Calculated properties

harmonic transition-state theory on optB88-vdW//rev-vdW-DF2 gives the loss of one Br atom from adsorbed MoBr3 to the Mo(110) surface, leaving MoBr2* and Br* (remark: the same calculation in rev-vdW-DF2 missed its lab check on barriers; no saddle, as the path falls straight to the products; a reactant or product has no intact minimum; further bonds break past the saddle) a 300 °C reverse rate constant per site at unit coverages, log10(k/s⁻¹) of 7.4.
r2SCAN-D4/SMD//B3LYP-D4 predicts that the reaction Al(OH)2(H2O)-OAl(OH)2(H2O) + CH3COOH (aq, Al-O cleavage, Al2O3 cluster model) (3 additional explicit water molecules, 1 M etchant, pathway in which the metal first binds the incoming group) (remark: this method missed its lab check; includes the metal's uptake of water; the metal may hold too few waters; forms with a further bridge, which can be much lower, were left out) has a Gibbs free energy of association of the separated reactants into the reactant complex at 25 °C of -17.2 kJ mol⁻¹, a ΔG at 25 °C from the separated reactants to the first transition state (Al–O bond formation with hydrogen transfer) of 3.7 kJ mol⁻¹, a Gibbs free energy of the intermediate (bond intact, new non-water ligand on the metal) relative to the separated reactants at 25 °C of -43.7 kJ mol⁻¹, a ΔG(isolated reactants → transition state 2) for cleavage of the Al–O bond at 25 °C of 8.5 kJ mol⁻¹ and a free energy of the product complex with respect to the isolated reactants at 25 °C of -18.9 kJ mol⁻¹.
PBEsol ΔSCF on r2SCAN+rVV10 geometries gives a surface Rh atom (bonded to 9 Rh, and to Si and Br of the adsorbate; 0.2 Å above the adsorbate-free surface's top heavy atom) beside reacted SiBr4 (split into BrSi (on Rh) and 3 × Br (on Rh)) on clean Rh(111) (coverage = 1.01/nm2) (remark: its lab check passed, but had no case like this; other products may be lower) a Rh 3d5/2 core-level binding energy (CLBE, Fermi-level reference, aligned to one measured peak) of 306.94 eV and a ΔBE(Rh 3d5/2) vs. the substrate peak of -0.28 eV.
PBE0-D3(BJ)/SMD//B3LYP-D4 with no outer waters and a literature proton hydration energy gives the aqueous equilibrium [Ce(H2O)9]⁴⁺ ⇌ [Ce(OH)(H2O)7]³⁺ + H2O + H⁺ (remark: the same calculation in ωB97M-V/SMD missed its lab check; the method's mean absolute error on like measurements is 4.1 log units) an ionisation constant pKa at 25 °C of -10.7.